DFT results

the product complex of the gas-phase ligand exchange Al(CH3CH(CH3)O)(CH3)2 + Zn(C2H5)2 → Al(CH3CH(CH3)O)(C2H5)(CH3) + Zn(C2H5)(CH3), singlet / ωB97X-D3(BJ) / entropy at 298 K and 1 bar relative to the separated reactants -214.6 J/(mol K) / O-Zn distance (additional bond between the two reactants) 1.99 Å / O-Zn Mayer bond order (additional bond between the two reactants) 0.40 / total Hirshfeld charge on the first reactant's atoms -0.05 e
intermediate in the gas-phase addition of BH<sub>3</sub> to RuO<sub>4</sub> to form RuH(O)<sub>3</sub>(BH<sub>2</sub>O), singlet state, after bond formation but before bond cleavage / ωB97X-D3(BJ) (ωB97X-V for some structures) / entropy at 298 K and 1 bar relative to the separated reactants -131.3 J/(mol K)
the reactant complex of the gas-phase ligand exchange WF6 + Al(CH3)2Cl → WClF5 + Al(CH3)2F, singlet / ωB97X-D3(BJ) / entropy at 298 K and 1 bar relative to the separated reactants -138.8 J/(mol K) / total Hirshfeld charge on the first reactant's atoms 0.20 e
reactant adduct in the vapor-phase ligand-exchange step Zn(C<sub>2</sub>H<sub>5</sub>)<sub>2</sub> + Al(CH<sub>3</sub>)<sub>3</sub> → Zn(C<sub>2</sub>H<sub>5</sub>)(CH<sub>3</sub>) + Al(C<sub>2</sub>H<sub>5</sub>)(CH<sub>3</sub>)<sub>2</sub>, S = 0 / ωB97X-D3(BJ) / entropy at 298 K and 1 bar relative to the separated reactants -177.7 J/(mol K) / total Hirshfeld charge on the first reactant's atoms 0.17 e